Simulation summary

MACE-MPA-0 (machine-learned potential) gives Ca3MnGa3Ge2 (calcium manganese gallium germanide) in P-62m, #189 a B_0 of 47 GPa.